First-principles data

Q: What does LC-ωPBE-D3(BJ)/SMD//B3LYP-D4 give for the aqueous reaction with reactants H₂O₂ and SiF₂(OH)(GeH₃) and products H₂O and SiF₂(OH)(OGeH₃) (1 mol dm⁻³ in pure water, undissociated forms, no explicit solvent) (remark: checked against only a few measurements)?
A: The ΔG_rxn at 25 °C is -465.0 kJ mol⁻¹.

Q: What does r2SCAN-D4/SMD//B3LYP-D4 give for H₂O + Al(OH)₂(NHAlF(OH)(H₂O))(H₂O) → Al(OH)₂(NH₂)(H₂O) + AlF(OH)₂(H₂O) in aqueous solution (1 mol dm⁻³ in pure water, undissociated forms, no explicit solvent) (remark: checked against only a few measurements)?
A: The ΔG_rxn at 25 °C is -28.7 kJ mol⁻¹.

Task: estimate the LC-ωPBE-D3(BJ)/SMD//B3LYP-D4 result for the aqueous reaction H2O + Si(OH)3(OSc(OH)2(H2O)) → Si(OH)4 + Sc(OH)3(H2O) (undissociated molecules at 1 mol/L in pure water, no explicit solvent) (remark: checked against only a few measurements).
Answer: ΔG_rxn at 25 °C 20.1 kJ mol⁻¹

Task: estimate the r2SCAN-D4/SMD//B3LYP-D4 result for the aqueous reaction with reactants H₂O₂ and SiF(OH)(GeH₃)₂ and products H₂O and SiF(OH)(GeH₃)(OGeH₃) (1 mol dm⁻³ in pure water, undissociated forms, no explicit solvent) (remark: checked against only a few measurements).
Answer: ΔG_rxn at 25 °C -465.8 kJ mol⁻¹

Q: What does PBE0-D3(BJ)/SMD//B3LYP-D4 give for the aqueous reaction HOOCCOOH + Mo(O)2(OH)(OMo(O)2(OH)) → Mo(O)2(OH)(OC(O)(C(O)(OH))) + Mo(O)2(OH)2 (1 mol dm⁻³ in pure water, undissociated forms, no explicit solvent) (remark: checked against only a few measurements)?
A: The ΔG_rxn at 25 °C is 31.4 kJ mol⁻¹.

Task: estimate the PBE0-D3(BJ)/SMD//B3LYP-D4 result for the aqueous reaction with reactants CH₃C(O)OOH and SiF₃(SiH₂SiH₃) and products CH₃COOH and SiF₃(OSiH₂SiH₃) (1 mol dm⁻³ in pure water, undissociated forms, no explicit solvent) (remark: checked against only a few measurements).
Answer: ΔG_rxn at 25 °C -502.7 kJ mol⁻¹

Q: What does LC-ωPBE-D3(BJ)/SMD//B3LYP-D4 give for the aqueous reaction with reactants H₂O₂ and GeF₂(OH)(GeH₃) and products H₂O and GeF₂(OH)(OGeH₃) (1 mol dm⁻³ in pure water, undissociated forms, no explicit solvent) (remark: checked against only a few measurements)?
A: The ΔG_rxn at 25 °C is -341.2 kJ mol⁻¹.

Q: What does DLPNO-CCSD(T)/CBS//B3LYP-D4 plus ωB97M-V/SMD solvation give for the reaction HF + Sn(OH)₃(OSnF₂(OH)) → SnF₃(OH) + Sn(OH)₄ in aqueous solution (1 mol dm⁻³ in pure water, undissociated forms, no explicit solvent) (remark: checked against only a few measurements; the continuum hydrates HF too weakly)?
A: The ΔG_rxn at 25 °C is -17.5 kJ mol⁻¹.